Calculated properties

Within CCSD(T)//ωB97X-D3(BJ), dissociative electron ionisation of an isolated GeH₂(PH₃) molecule into GeH(PH₃)⁺, atomic hydrogen and 2 outgoing electrons (remark: not checked against measurements) is found to have a thermochemical threshold energy at 0 K of 9.70 eV. Within ωB97M-V//ωB97X-D3(BJ), the gas-phase dissociative ionization e⁻ + TiCpF3 → TiF3⁺ + Cp + 2 e⁻ (remark: not checked against measurements) is found to have a thermochemical threshold energy at 0 K of 12.45 eV. the process GeCl₂(C₂H₄)(g) + e⁻ → GeCl(C₂H₄)(g) + Cl⁺(g) + 2e⁻ was studied in PBE0-D3(BJ)//ωB97X-D3(BJ) (remark: not checked against measurements), where its thermochemical threshold energy at 0 K equals 16.52 eV. Within B2GP-PLYP-D3(BJ)//ωB97X-D3(BJ), the gas-phase dissociative ionization e⁻ + SnMe3(tBu) → SnMe3 + tBu⁺ + 2 e⁻ (remark: not checked against measurements) is found to have a thermochemical threshold energy at 0 K of 9.32 eV. Within PBE0-D3(BJ)//ωB97X-D3(BJ), the gas-phase ion-pair formation e⁻ + GeMe3(NEt2) → GeMe2(NEt2)⁺ + CH3⁻ + e⁻ (remark: not checked against measurements) is found to have a thermochemical threshold energy at 0 K of 8.81 eV. Within PBE0-D3(BJ)//ωB97X-D3(BJ), dissociative electron ionisation of an isolated GeH₂(C₂H₄) molecule into GeH(C₂H₄)⁺, atomic hydrogen and 2 outgoing electrons (remark: not checked against measurements) is found to have a thermochemical threshold energy at 0 K of 9.72 eV. Within PBE0-D3(BJ)//ωB97X-D3(BJ), the gas-phase dissociative ionization e⁻ + phenol → C6H5O (SMILES Oc1[c]cccc1) + H⁺ + 2 e⁻ is found to have a thermochemical threshold energy at 0 K of 18.29 eV. the electron-induced dipolar dissociation of gaseous SiHClBr into Br⁻ and SiHCl⁺ was studied in r2SCAN-D4//ωB97X-D3(BJ) (remark: not checked against measurements), where its thermochemical threshold energy at 0 K equals 8.59 eV. Within ωB97M-V//ωB97X-D3(BJ), the gas-phase dissociative ionization e⁻ + Ta(allyl)Cl4 → Ta(allyl)Cl3⁺ + Cl + 2 e⁻ (remark: not checked against measurements) is found to have a thermochemical threshold energy at 0 K of 10.33 eV. the reaction Al(OH)(g) + e⁻ → Al⁻(g) + OH(g) was studied in ωB97M-V//ωB97X-D3(BJ) (remark: not checked against measurements), where its thermochemical threshold energy at 0 K equals 5.36 eV. Within B2GP-PLYP-D3(BJ)//ωB97X-D3(BJ), the gas-phase dissociative electron attachment e⁻ + ZrCl4(SMe2) → ZrCl3(SMe2) + Cl⁻ (remark: not checked against measurements) is found to have a thermochemical threshold energy at 0 K of 1.30 eV. the gas-phase dissociative ionization e⁻ + AlMe(vinyl) → Al(vinyl)⁺ + CH3 + 2 e⁻ was studied in PBE0-D3(BJ)//ωB97X-D3(BJ) (remark: not checked against measurements), where its thermochemical threshold energy at 0 K equals 9.65 eV.